Relaxed structures from a DFT study of Fe on Ge's site at the Lomer edge dislocation in Ge (Fd-3m)

They can include metastable forms and reference structures, such as a clean host or a free molecule. Learned potentials proposed many of the starting structures, and made any amorphous part.

The defect in the dipole's cell (FeGe559, charge +2, net moment 4 μB), relaxed in r2SCAN with forces of up to 0.29 eV/Å left:
560
Lattice="19.962 -20.1924 -2.0262 19.9653 20.1924 1.9898 0 0 16.0607" pbc="T T T"
Ge 30.61 -4.772 -0.119
Ge 27.808 -0.559 -0.058
Ge 33.42 -0.56 -0.062
Ge 20.055 -18.038 -0.02
Ge 22.156 -16.593 -0.025
Ge 18.175 -16.548 -0.021
Ge 20.502 -12.271 -0.023
Ge 24.508 -12.271 -0.026
Ge 16.601 -12.21 -0.02
Ge 12.664 -12.087 -0.015
Ge 10.647 -10.766 -0.01
Ge 14.672 -10.766 -0.017
Ge 18.573 -10.791 -0.022
Ge 22.509 -10.817 -0.026
Ge 26.573 -10.845 -0.027
Ge 8.642 -6.778 -0.006
Ge 12.64 -6.776 -0.013
Ge 16.522 -6.608 -0.019
Ge 20.402 -6.485 -0.025
Ge 24.44 -6.442 -0.029
Ge 28.572 -6.302 -0.026
Ge 32.65 -6.303 -0.026
Ge 10.642 -5.481 -0.009
Ge 6.774 -5.271 -0.006
Ge 14.511 -5.268 -0.013
Ge 18.363 -5.053 -0.02
Ge 22.345 -5.026 -0.025
Ge 26.41 -4.943 -0.041
Ge 34.811 -4.946 -0.046
Ge 9.395 -1.317 -0.01
Ge 11.887 -1.317 -0.007
Ge 5.64 -0.824 -0.003
Ge 15.642 -0.823 -0.016
Ge 1.611 -0.746 0
Ge 19.678 -0.745 -0.019
Ge 23.725 -0.687 -0.025
Ge 37.499 -0.687 -0.037
Ge 30.614 -3.253 1.933
Ge 19.68 -19.444 1.985
Ge 22.343 -15.16 1.984
Ge 18.368 -15.132 1.987
Ge 20.403 -13.698 1.984
Ge 24.43 -13.738 1.982
Ge 16.526 -13.582 1.987
Ge 10.643 -9.43 1.997
Ge 14.669 -9.426 1.99
Ge 18.572 -9.396 1.986
Ge 22.511 -9.364 1.981
Ge 26.576 -9.343 1.982
Ge 30.61 -9.331 1.978
Ge 8.626 -8.109 2.001
Ge 12.662 -8.107 1.995
Ge 16.6 -7.98 1.99
Ge 20.501 -7.914 1.984
Ge 24.511 -7.912 1.979
Ge 28.583 -7.825 1.977
Ge 10.64 -4.18 1.998
Ge 6.867 -3.909 2.002
Ge 14.415 -3.908 1.994
Ge 18.167 -3.636 1.985
Ge 22.159 -3.592 1.981
Ge 26.281 -3.489 1.973
Ge 34.944 -3.492 1.969
Ge 8.868 -2.605 1.997
Ge 12.414 -2.605 2.001
Ge 5.189 -2.22 2.003
Ge 16.095 -2.218 1.994
Ge 20.054 -2.151 1.99
Ge 24.083 -2.106 1.983
Ge 37.141 -2.107 1.969
Ge 28.25 -1.958 1.962
Ge 32.976 -1.96 1.956
Ge 8.278 1.969 2.001
Ge 13.008 1.968 1.996
Ge 4.112 2.11 2.004
Ge 17.177 2.108 1.993
Ge 21.201 2.152 1.989
Ge 25.154 2.22 1.986
Ge 36.073 2.223 1.973
Ge 28.842 2.598 1.968
Ge 32.387 2.597 1.971
Ge 10.642 3.241 1.998
Ge 6.306 3.495 2
Ge 14.98 3.493 1.998
Ge 19.098 3.595 1.997
Ge 23.086 3.639 1.995
Ge 26.842 3.904 1.984
Ge 34.387 3.905 1.972
Ge 30.615 4.175 1.976
Ge 8.624 7.83 1.999
Ge 12.669 7.829 1.998
Ge 16.747 7.917 1.996
Ge 20.754 7.916 1.994
Ge 24.655 7.977 1.988
Ge 28.592 8.103 1.982
Ge 10.646 9.34 1.996
Ge 14.682 9.344 1.996
Ge 18.746 9.369 1.995
Ge 22.683 9.396 1.991
Ge 26.585 9.422 1.987
Ge 24.73 13.58 1.989
Ge 16.82 13.746 1.993
Ge 20.854 13.702 1.994
Ge 22.891 15.135 1.99
Ge 18.913 15.162 1.991
Ge 20.052 -18.039 3.995
Ge 18.171 -16.551 3.992
Ge 22.154 -16.594 3.989
Ge 20.503 -12.27 3.991
Ge 24.507 -12.272 3.99
Ge 16.601 -12.211 3.996
Ge 12.663 -12.088 4.001
Ge 10.647 -10.767 4.005
Ge 14.672 -10.767 3.998
Ge 18.572 -10.792 3.994
Ge 22.509 -10.816 3.99
Ge 26.573 -10.846 3.99
Ge 8.642 -6.778 4.009
Ge 12.64 -6.776 4.002
Ge 16.522 -6.608 3.996
Ge 20.403 -6.485 3.99
Ge 24.438 -6.445 3.987
Ge 28.565 -6.304 3.983
Ge 32.659 -6.306 3.981
Ge 10.641 -5.481 4.006
Ge 6.774 -5.271 4.009
Ge 14.511 -5.269 4.003
Ge 18.364 -5.053 3.995
Ge 22.347 -5.026 3.99
Ge 34.813 -4.951 3.979
Ge 26.409 -4.948 3.984
Ge 30.612 -4.767 3.971
Ge 9.395 -1.317 4.005
Ge 11.887 -1.317 4.008
Ge 5.638 -0.825 4.012
Ge 15.644 -0.824 3.999
Ge 1.607 -0.747 4.014
Ge 19.681 -0.746 3.995
Ge 23.731 -0.691 3.99
Ge 37.493 -0.691 3.978
Ge 27.839 -0.556 3.981
Ge 33.388 -0.556 3.975
Ge 7.865 0.553 4.008
Ge 13.418 0.553 4.004
Ge 3.76 0.692 4.01
Ge 17.527 0.691 4.002
Ge 21.577 0.746 3.999
Ge 25.615 0.825 3.993
Ge 35.614 0.826 3.977
Ge 29.368 1.317 3.982
Ge 31.861 1.317 3.984
Ge 10.645 4.777 4.006
Ge 6.441 4.958 4.008
Ge 14.85 4.955 4.005
Ge 18.911 5.029 4.003
Ge 22.889 5.054 4
Ge 26.744 5.265 3.99
Ge 34.481 5.267 3.98
Ge 30.614 5.476 3.983
Ge 8.595 6.311 4.006
Ge 12.694 6.309 4.005
Ge 16.822 6.45 4.005
Ge 20.853 6.489 4.003
Ge 24.733 6.607 3.997
Ge 28.615 6.772 3.99
Ge 32.612 6.774 3.982
Ge 14.683 10.846 4.006
Ge 18.746 10.823 4.002
Ge 22.683 10.792 3.999
Ge 26.583 10.763 3.995
Ge 24.655 12.208 3.996
Ge 16.747 12.277 3.999
Ge 20.755 12.273 4
Ge 12.676 12.365 4.001
Ge 19.098 16.597 4
Ge 23.084 16.552 3.999
Ge 21.202 18.039 3.994
Ge 19.68 -19.445 6.001
Ge 22.342 -15.161 5.998
Ge 18.367 -15.133 5.999
Ge 20.403 -13.698 5.998
Ge 24.428 -13.74 5.996
Ge 16.525 -13.582 6.003
Ge 10.643 -9.43 6.012
Ge 14.669 -9.426 6.004
Ge 18.573 -9.396 6.001
Ge 22.511 -9.364 5.997
Ge 26.577 -9.34 5.996
Ge 30.61 -9.331 5.994
Ge 8.626 -8.109 6.017
Ge 12.662 -8.107 6.01
Ge 16.6 -7.98 6.005
Ge 20.501 -7.913 6
Ge 24.51 -7.912 5.997
Ge 28.587 -7.819 5.995
Ge 10.64 -4.18 6.013
Ge 6.867 -3.909 6.018
Ge 14.415 -3.908 6.009
Ge 18.168 -3.636 6
Ge 22.16 -3.593 5.997
Ge 26.28 -3.49 5.995
Ge 34.946 -3.493 5.992
Ge 30.615 -3.24 5.994
Ge 8.868 -2.605 6.012
Ge 12.414 -2.605 6.016
Ge 5.189 -2.221 6.018
Ge 16.096 -2.219 6.009
Ge 20.055 -2.151 6.006
Ge 24.082 -2.105 6.001
Ge 37.141 -2.106 5.987
Ge 28.25 -1.963 5.997
Ge 32.976 -1.964 5.991
Ge 8.277 1.969 6.016
Ge 13.008 1.968 6.011
Ge 4.111 2.109 6.019
Ge 17.177 2.108 6.008
Ge 21.202 2.151 6.004
Ge 25.16 2.217 6.001
Ge 36.066 2.22 5.987
Ge 28.842 2.602 5.992
Ge 32.387 2.602 5.995
Ge 10.641 3.241 6.013
Ge 6.305 3.495 6.014
Ge 14.981 3.492 6.013
Ge 19.099 3.594 6.011
Ge 23.089 3.637 6.009
Ge 26.842 3.906 6
Ge 34.386 3.908 5.988
Ge 30.615 4.178 5.994
Ge 8.624 7.829 6.014
Ge 12.669 7.828 6.013
Ge 16.748 7.916 6.013
Ge 20.753 7.917 6.008
Ge 24.655 7.977 6.004
Ge 28.593 8.102 5.997
Ge 10.646 9.34 6.012
Ge 14.682 9.343 6.012
Ge 18.746 9.37 6.009
Ge 22.684 9.396 6.006
Ge 26.586 9.422 6.002
Ge 24.729 13.58 6.004
Ge 16.822 13.742 6.009
Ge 20.852 13.702 6.008
Ge 22.89 15.135 6.005
Ge 18.911 15.163 6.006
Ge 20.054 -18.038 8.01
Ge 22.155 -16.594 8.005
Ge 18.174 -16.548 8.005
Ge 20.502 -12.271 8.007
Ge 24.507 -12.272 8.003
Ge 16.601 -12.211 8.011
Ge 12.664 -12.087 8.016
Ge 10.646 -10.766 8.021
Ge 14.672 -10.766 8.013
Ge 18.572 -10.792 8.009
Ge 22.508 -10.817 8.005
Ge 26.572 -10.846 8.002
Ge 8.642 -6.778 8.024
Ge 12.64 -6.776 8.017
Ge 16.522 -6.608 8.011
Ge 20.403 -6.485 8.006
Ge 24.438 -6.446 8.005
Ge 28.565 -6.304 8.007
Ge 32.659 -6.306 8.006
Ge 10.641 -5.481 8.021
Ge 6.774 -5.271 8.024
Ge 14.511 -5.269 8.018
Ge 18.364 -5.053 8.01
Ge 22.347 -5.026 8.008
Ge 34.813 -4.95 8.003
Ge 26.409 -4.948 8.008
Ge 30.612 -4.767 8.017
Ge 9.395 -1.317 8.02
Ge 11.887 -1.317 8.023
Ge 5.638 -0.825 8.027
Ge 15.644 -0.824 8.014
Ge 1.607 -0.747 8.03
Ge 19.681 -0.746 8.011
Ge 23.731 -0.691 8.009
Ge 37.493 -0.692 7.997
Ge 27.84 -0.557 8.012
Ge 33.389 -0.556 8.007
Ge 7.864 0.553 8.023
Ge 13.418 0.553 8.019
Ge 3.76 0.692 8.025
Ge 17.527 0.691 8.017
Ge 21.577 0.746 8.014
Ge 25.615 0.824 8.011
Ge 35.614 0.826 7.995
Ge 29.368 1.317 8.002
Ge 31.861 1.317 8.004
Ge 10.644 4.776 8.021
Ge 6.44 4.957 8.022
Ge 14.849 4.955 8.02
Ge 18.911 5.028 8.017
Ge 22.889 5.055 8.013
Ge 26.743 5.264 8.008
Ge 34.481 5.267 7.998
Ge 30.613 5.475 8.004
Ge 8.595 6.31 8.021
Ge 12.693 6.309 8.02
Ge 16.823 6.448 8.019
Ge 20.853 6.489 8.016
Ge 24.733 6.606 8.012
Ge 28.615 6.772 8.006
Ge 32.612 6.774 7.999
Ge 18.746 10.822 8.018
Ge 22.682 10.792 8.014
Ge 26.583 10.763 8.009
Ge 14.681 10.85 8.019
Ge 24.655 12.209 8.01
Ge 16.747 12.276 8.017
Ge 20.754 12.274 8.015
Ge 12.67 12.373 8.019
Ge 19.097 16.596 8.016
Ge 23.083 16.552 8.014
Ge 21.2 18.039 8.01
Ge 19.683 -19.444 10.016
Ge 22.343 -15.16 10.014
Ge 18.368 -15.133 10.016
Ge 20.402 -13.698 10.013
Ge 24.429 -13.738 10.011
Ge 16.526 -13.582 10.018
Ge 10.643 -9.43 10.028
Ge 14.669 -9.425 10.02
Ge 18.572 -9.396 10.016
Ge 22.511 -9.364 10.013
Ge 26.575 -9.344 10.01
Ge 30.61 -9.331 10.011
Ge 8.626 -8.109 10.032
Ge 12.662 -8.107 10.026
Ge 16.599 -7.98 10.02
Ge 20.5 -7.914 10.015
Ge 24.51 -7.913 10.014
Ge 28.582 -7.825 10.014
Ge 10.64 -4.18 10.029
Ge 6.867 -3.909 10.033
Ge 14.415 -3.908 10.024
Ge 18.167 -3.636 10.015
Ge 22.159 -3.592 10.014
Ge 26.282 -3.489 10.018
Ge 34.945 -3.491 10.015
Ge 8.868 -2.605 10.027
Ge 12.414 -2.605 10.031
Ge 5.189 -2.22 10.034
Ge 16.095 -2.218 10.024
Ge 20.054 -2.151 10.021
Ge 24.083 -2.106 10.019
Ge 37.141 -2.107 10.005
Ge 28.25 -1.958 10.032
Ge 32.977 -1.96 10.025
Ge 8.277 1.969 10.031
Ge 13.008 1.968 10.026
Ge 4.111 2.109 10.034
Ge 17.176 2.108 10.023
Ge 21.2 2.151 10.02
Ge 25.153 2.22 10.015
Ge 36.073 2.223 10.002
Ge 28.842 2.597 10.016
Ge 32.386 2.598 10.018
Ge 10.641 3.241 10.028
Ge 6.306 3.495 10.03
Ge 14.98 3.492 10.028
Ge 19.098 3.594 10.026
Ge 23.086 3.639 10.021
Ge 26.842 3.903 10.016
Ge 34.386 3.905 10.004
Ge 30.615 4.174 10.012
Ge 8.623 7.829 10.029
Ge 12.669 7.828 10.027
Ge 16.747 7.916 10.025
Ge 20.753 7.916 10.023
Ge 24.655 7.977 10.019
Ge 28.592 8.103 10.013
Ge 10.646 9.34 10.029
Ge 14.681 9.343 10.025
Ge 18.746 9.37 10.025
Ge 22.683 9.396 10.021
Ge 26.585 9.422 10.018
Ge 24.729 13.58 10.019
Ge 16.822 13.743 10.027
Ge 20.852 13.702 10.024
Ge 22.89 15.135 10.02
Ge 18.911 15.163 10.024
Ge 30.615 -3.252 10.055
Ge 20.055 -18.037 12.025
Ge 22.156 -16.593 12.02
Ge 18.173 -16.549 12.022
Ge 20.502 -12.271 12.022
Ge 24.508 -12.271 12.019
Ge 16.601 -12.21 12.026
Ge 12.664 -12.087 12.031
Ge 10.646 -10.767 12.036
Ge 14.672 -10.766 12.028
Ge 18.573 -10.792 12.024
Ge 22.508 -10.817 12.02
Ge 26.572 -10.845 12.019
Ge 8.642 -6.778 12.039
Ge 12.64 -6.776 12.032
Ge 16.521 -6.608 12.026
Ge 20.402 -6.485 12.02
Ge 24.44 -6.442 12.021
Ge 28.572 -6.301 12.015
Ge 32.651 -6.303 12.013
Ge 10.641 -5.481 12.037
Ge 6.774 -5.27 12.04
Ge 14.511 -5.268 12.033
Ge 18.363 -5.053 12.026
Ge 22.345 -5.027 12.023
Ge 26.41 -4.943 12.034
Ge 34.811 -4.946 12.029
Ge 9.395 -1.317 12.035
Ge 11.887 -1.317 12.038
Ge 5.64 -0.824 12.042
Ge 15.642 -0.824 12.029
Ge 1.61 -0.746 12.044
Ge 19.678 -0.745 12.025
Ge 23.724 -0.687 12.024
Ge 37.498 -0.688 12.012
Ge 33.42 -0.559 12.044
Ge 7.865 0.553 12.039
Ge 13.417 0.553 12.035
Ge 3.762 0.693 12.04
Ge 17.525 0.691 12.032
Ge 21.573 0.746 12.029
Ge 25.607 0.831 12.021
Ge 35.622 0.832 12.005
Ge 29.364 1.298 12.019
Ge 31.865 1.298 12.021
Ge 10.644 4.777 12.036
Ge 6.44 4.958 12.037
Ge 14.849 4.955 12.034
Ge 18.91 5.029 12.032
Ge 22.889 5.053 12.029
Ge 26.743 5.264 12.023
Ge 34.482 5.266 12.013
Ge 30.613 5.478 12.017
Ge 8.594 6.311 12.037
Ge 12.693 6.309 12.035
Ge 16.822 6.45 12.034
Ge 20.853 6.488 12.032
Ge 24.733 6.606 12.027
Ge 28.614 6.773 12.021
Ge 32.613 6.775 12.013
Ge 14.683 10.846 12.033
Ge 18.746 10.823 12.033
Ge 22.682 10.791 12.029
Ge 26.583 10.763 12.025
Ge 24.655 12.209 12.026
Ge 16.746 12.277 12.035
Ge 20.755 12.273 12.03
Ge 12.675 12.366 12.038
Ge 19.098 16.597 12.033
Ge 23.084 16.552 12.03
Ge 21.202 18.039 12.026
Ge 30.612 -4.771 12.108
Ge 27.807 -0.56 12.051
Ge 19.684 -19.444 14.032
Ge 22.343 -15.159 14.029
Ge 18.368 -15.133 14.031
Ge 20.403 -13.698 14.029
Ge 24.43 -13.738 14.027
Ge 16.526 -13.582 14.033
Ge 10.643 -9.43 14.043
Ge 14.669 -9.425 14.035
Ge 18.572 -9.396 14.031
Ge 22.511 -9.364 14.027
Ge 26.577 -9.341 14.026
Ge 30.61 -9.327 14.025
Ge 8.626 -8.109 14.047
Ge 12.662 -8.107 14.041
Ge 16.599 -7.979 14.035
Ge 20.5 -7.913 14.03
Ge 24.51 -7.913 14.027
Ge 28.582 -7.82 14.025
Ge 10.641 -4.18 14.044
Ge 6.869 -3.909 14.048
Ge 14.414 -3.908 14.039
Ge 18.164 -3.636 14.03
Ge 22.149 -3.591 14.027
Ge 26.27 -3.452 14.026
Ge 34.955 -3.455 14.022
Fe 30.614 -3.15 14.025
Ge 8.869 -2.605 14.043
Ge 12.413 -2.605 14.047
Ge 5.192 -2.22 14.049
Ge 16.093 -2.218 14.039
Ge 20.048 -2.151 14.036
Ge 24.068 -2.108 14.031
Ge 37.156 -2.11 14.017
Ge 28.282 -1.993 14.029
Ge 32.946 -1.992 14.02
Ge 8.278 1.97 14.046
Ge 13.008 1.968 14.042
Ge 4.112 2.11 14.049
Ge 17.176 2.108 14.039
Ge 21.2 2.152 14.034
Ge 25.153 2.218 14.031
Ge 36.073 2.222 14.017
Ge 28.845 2.598 14.022
Ge 32.384 2.598 14.025
Ge 10.642 3.242 14.044
Ge 6.306 3.496 14.045
Ge 14.98 3.492 14.043
Ge 19.098 3.595 14.041
Ge 23.087 3.638 14.039
Ge 26.843 3.901 14.03
Ge 34.386 3.903 14.019
Ge 30.615 4.177 14.024
Ge 8.624 7.83 14.044
Ge 12.669 7.828 14.042
Ge 16.747 7.917 14.041
Ge 20.754 7.916 14.039
Ge 24.654 7.977 14.034
Ge 28.592 8.103 14.028
Ge 10.646 9.34 14.046
Ge 14.681 9.345 14.042
Ge 18.746 9.369 14.041
Ge 22.683 9.396 14.037
Ge 26.585 9.422 14.033
Ge 24.729 13.58 14.034
Ge 16.82 13.747 14.043
Ge 20.853 13.702 14.039
Ge 22.891 15.135 14.036
Ge 18.912 15.163 14.039
Ge 13.418 0.553 16.05
Ge 17.525 0.691 16.048
Ge 21.573 0.747 16.045
Ge 25.607 0.83 16.044
Ge 35.622 0.833 16.028
Ge 29.364 1.298 16.026
Ge 31.866 1.298 16.028
Ge 14.849 4.955 16.05
Ge 18.911 5.029 16.047
Ge 22.889 5.054 16.044
Ge 26.743 5.264 16.035
Ge 34.482 5.267 16.026
Ge 30.613 5.478 16.031
Ge 16.822 6.45 16.05
Ge 20.853 6.488 16.048
Ge 24.733 6.606 16.042
Ge 28.614 6.773 16.036
Ge 32.614 6.775 16.028
Ge 14.681 10.849 16.05
Ge 18.746 10.823 16.048
Ge 22.682 10.792 16.044
Ge 26.583 10.763 16.04
Ge 24.655 12.209 16.041
Ge 16.747 12.276 16.048
Ge 20.755 12.274 16.046
Ge 19.109 16.598 16.047
Ge 23.088 16.552 16.045
Ge 21.209 18.039 16.04
Ge 7.866 0.554 16.054
Ge 3.763 0.693 16.056
Ge 10.645 4.777 16.051
Ge 6.441 4.958 16.053
Ge 8.595 6.311 16.052
Ge 12.694 6.31 16.05
Ge 12.675 12.372 16.05
